DFT results

- tetragonal Pd2Pt6In (space group P42/mnm): r²SCAN electronic DOS at the Fermi energy 0.98 per eV per atom
- tetragonal Ba3Zr2S7 (space group P42/mnm): r2SCAN+rVV10 stiffness matrix element C11 90.5 GPa, stiffness matrix element C12 71.4 GPa, stiffness matrix element C13 40.8 GPa, stiffness matrix element C33 111 GPa, stiffness matrix element C44 23.1 GPa, stiffness matrix element C66 46.4 GPa
- PdRe2O8 (space group P-3): r2SCAN+rVV10 stiffness matrix element C11 36.2 GPa, stiffness matrix element C12 2.1 GPa, stiffness matrix element C13 19.6 GPa, stiffness matrix element C33 40.5 GPa, stiffness matrix element C44 15.9 GPa, stiffness matrix element C14 -6.6 GPa
- orthorhombic Sc6CoRh5 (space group Cmmm): r²SCAN ρλ product along the least favorable axis 25.4 ×10⁻¹⁶ Ω m², spin polarization of the current 13 %
- monoclinic Sc2TaNbC4 (space group P2/m): r²SCAN ρλ product along the least favorable axis 31.8 ×10⁻¹⁶ Ω m²
- FrRbBr2 (space group R-3m): r2SCAN+rVV10 Vzz(Br) 0.036 ×10²¹ V/m², EFG asymmetry parameter η at the Br site 0.00, unsigned quadrupole coupling constant (QCC) of Br 0.272 MHz, Br NQR frequency ν_NQR (highest line) 0.136 MHz
- hexagonal AgZn3 (space group P63/mmc): r²SCAN interband ε2 averaged over 800–2500 nm 9.3
- BeIn2Cl4 (space group I-42m): r2SCAN+rVV10 mean atomic volume 23.4 Å³/atom
- tetragonal LaAu2GaGe (space group P4/nmm): r²SCAN ρλ product along the least favorable axis 21.7 ×10⁻¹⁶ Ω m²
- monoclinic La2Rh3Ir3B4 (space group P2/m): r²SCAN electronic DOS at the Fermi energy 0.41 per eV per atom
- monoclinic La2Y3ScTe6 (space group C2/m): r2SCAN+rVV10 enthalpy of formation -1.58 eV per atom
- triclinic KP15 (space group P-1): r2SCAN+rVV10 effective hole mass 7° away from the [1−10] direction 1.7 mₑ, effective hole mass 11° away from the [111] direction 5.4 mₑ, effective hole mass 13° away from the [10−1] direction 11 mₑ
- KZnInF6 (space group P-31c): r²SCAN in-plane electron effective mass m*ab 0.59 mₑ, c-axis electron effective mass 0.78 mₑ
- monoclinic Sr2AgBr5 (space group C2/c): r2SCAN+rVV10 splitting of the top two valence bands 0.29 eV
- orthorhombic Sc6Ir5Ge (space group Immm): r²SCAN reflectance dip wavelength 440 nm, reflectance at the dip 31 %
- triclinic C16H12FIO2S (space group P-1): r2SCAN+rVV10 theoretical minimum direct band gap with spin-orbit coupling 3.50 eV